Simulation summary

compound	space group	system	theory	remark	substitution energy [eV]
monoclinic Ga3In2As3Sb2	Cm	Ge at the As position (site 1 of 3), 1 out of 9	DFT-LDA	doubtful: it includes the strain energy of another functional's geometry	0.74
AgAlSTe	I212121	I substituting for Te, 1 in 8	WC	doubtful: it includes the strain energy of another functional's geometry	0.81
D019 Ir3Mo	-	Pb at the Mo position, 1 out of 6	optB88-vdW	doubtful: it includes the strain energy of another functional's geometry	3.02
tetragonal GaCd2LiSe4	I-4	Zn at the Li position, 1 out of 4	r²SCAN+rVV10	doubtful: it includes the strain energy of another functional's geometry	2.24
monoclinic VHf3S8	P2/m	Nb at the Hf position (site 1 of 3), 1 out of 6	HSE06+D3(BJ)	-	2.32
cubic lutetium polonide	Fm-3m	La at the Lu position, 1 out of 16	GGA-PBEsol	-	-1.10
rhombohedral perovskite AlBiO3	-	Rh at the Bi position, 1 out of 8	PET-OMat-S (machine-learned potential)	-	2.75
orthorhombic Ga5InP2As4	Pmm2	Cd at the Ga position (site 1 of 5), 1 out of 10	r²SCAN+rVV10	doubtful: it includes the strain energy of another functional's geometry	1.39
Cr3Si-type PtV3	-	Bi at the vanadium position, 1 out of 24	optB88-vdW	doubtful: it includes the strain energy of another functional's geometry	2.38
NiCuSn2	P-3m1	Pb substituting for Sn, 1 in 18	r²SCAN	-	0.50
cubic Ag4TeO4S	P213	C at the S position, 1 out of 4	r²SCAN	-	4.18
antiperovskite AlTi3C	-	Bi at the Al position, 1 out of 8	GGA-PBEsol	-	0.79
orthorhombic Ag13Pd3	Amm2	Zn at the Pd position (next to 11 Ag and 1 Pd), 1 out of 6	r²SCAN	-	0.29
monoclinic ZnCd3SSe3	Pm	In at the Cd position (site 1 of 3), 1 out of 12	GGA-PBEsol	-	0.84
cubic Ni7Ti4Ge6	Im-3m	Zn at the Ni position (6-fold site), 1 out of 14	TPSS	doubtful: it includes the strain energy of another functional's geometry	1.75
cubic Sn2Pd3S2	I213	Sb at the Sn position, 1 out of 8	HSE	doubtful: the cells may differ in a second way, such as a distortion that only some of them made, so their differences needn't come from the stated change	0.19